Computed values

Within transition-state theory on ωB97M(2)//PBE0-D3(BJ), the gas-phase reaction AlCl2(OiPr) → AlHCl2 + Me2CO (remark: not checked against measurements; the saddle lies below the separated products) is found to have a log10 of the HPL rate constant k∞ in s⁻¹ at 200 °C of -0.6, a log10 of the HPL rate constant k∞ in s⁻¹ at 300 °C of 1.9 and a log10 of the HPL rate constant k∞ in s⁻¹ at 400 °C of 3.6. the protolytic cleavage of a ligand from TaF5 by (CH3)3CNH2 yielding Ta((CH3)3CNH)F4 and HF in the gas phase was studied in PW6B95-D3(BJ)//ωB97X-D3(BJ) (remark: the same calculation in ωB97M-V missed its lab check on activation energies; the saddle lies below the separated products), where its ΔH‡ (298 K, singlet path, vs. separated reactants) equals 35.9 kJ/mol. Within HSE06 on r2SCAN geometries, an H atom (neighbours In at 1.72 Å (which has 4 O), Zn at 2.15 Å (4 O); nearest O at 2.29 and 2.68 Å) at an O vacancy holding one H (charge -1; as H on metal; the missing O was bonded to 3 In; nearest metals In at 1.6 Å, In at 1.9 Å, In at 2.1 Å, Zn at 3.0 Å and Zn at 3.3 Å) in low-density a-InGaZnO4 model with ρ = 4.75 g·cm⁻³ (remark: such values missed their lab check, which had only other elements; a learned potential made the glass; it may ionize in a larger cell; metals trap two of the electrons, and in HSE06 such forms are almost never as stable as charge +1) is found to have a quadrupolar coupling C_Q(²H) of 0.073 MHz and an asymmetry parameter of the nuclear quadrupole interaction of 0.03. the aqueous cleavage of the Si-O bond of Si(OH)3-OSiH3 (a cluster model of SiO2) by HF (2 further explicit waters, etchant at 1 mol/L, associative path) was studied in PBE0-D3(BJ)/SMD//B3LYP-D4 (remark: this method missed its lab check), where its Gibbs energy change ΔG for forming the prereaction complex from the separated reactants at 25 °C equals 16.4 kJ/mol, its ΔG_TS1 vs. isolated reactants (Si–F bond making plus 2 H transfers, T = 25 °C) equals 63.3 kJ/mol, its relative Gibbs energy of intermediate 1 (adduct, 25 °C, separated reactants = 0) equals 51.4 kJ/mol, its free energy of intermediate 2 (an adduct) with respect to the isolated reactants at 25 °C equals 43.5 kJ/mol and its ΔG of the product complex vs. separated reactants (25 °C) equals 11.5 kJ/mol. Within DFT (LDA), Hf-substituted perovskite SrTiO3 (1 Hf on Ti sites per 4 formula units) ((001) film, +1% epitaxial strain, P1 structure, pseudocubic cell with a ≤ b) (remark: not checked against measurements; for one orientation of the dopants; omits the quantum motion that keeps real SrTiO3 non-polar; includes local shifts around the defects) is found to have an avg. Ti polar shift ∥ a of 0.076 Å, a site-averaged Ti polar displacement δ_b of 0.074 Å and a c component of the average Ti polar displacement of 0.055 Å. Within DFT-r2SCAN, an O atom (bonded to 1 In, 2 Ga and 1 Zn; 3.76 Å from the defect) at interstitial H (charge +1; as a hydroxyl; nearest metals In at 2.6 Å, In at 2.7 Å, Ga at 2.9 Å, In at 3.0 Å and Ga at 3.1 Å) in amorphous In-Ga-Zn oxide (In:Ga:Zn = 3:1:2) (remark: such values missed their lab check; a learned potential made the glass; the sign means little, as η is near 1) is found to have a nuclear quadrupole coupling constant C_Q of ¹⁷O of -3.16 MHz and an asymmetry parameter of the nuclear quadrupole interaction of 0.95. The initial uptake of GeH4 with no inhibitor on Si0.5Ge0.5(100)-(2×1), with one H on each dimer atom versus amorphous SiO2 with 4.1 OH per nm² (precursor at 10 Pa) was studied in transition-state theory on ωB97M-V//r2SCAN+rVV10 (no better than guessing on published processes) (remark: r2SCAN+rVV10 missed its lab check on sticking probabilities; first steps on ideal surfaces, not a film's selectivity; one patch of a glass that a learned potential made; the reference surface relaxed to a lower form; the slab has a lower form; this approach missed its lab check on selectivity), where its log10 of the uptake rate on H-terminated SiGe over that on SiO2 (400 °C) equals -4.1, its log10 of the uptake rate on H-terminated SiGe over that on SiO2 (500 °C) equals -3.4 and its log10 of the uptake rate on H-terminated SiGe over that on SiO2 (600 °C) equals -2.9. Within transition-state theory on RPBE//r2SCAN+rVV10, the reaction H2(g) + Cl* → H* + HCl(g) (exchange with a surface group; the two bonds swap partners) at a surface Si atom on Cl-covered Si(001)-2×1, with one Ge atom just under the site (2.36 nm² cell) (remark: not checked against measurements) is found to have a log10 of the number of barrier crossings per second per free site from the gas at 1 Torr, 400 °C of -13.7, a log10 of the number of barrier crossings per second per free site from the gas at 1 Torr, 600 °C of -9.5, a log10 of the number of barrier crossings per second per free site from the gas at 1 Torr, 800 °C of -6.9 and a log10 of the number of barrier crossings per second per free site from the gas at 1 Torr, 1000 °C of -5.1.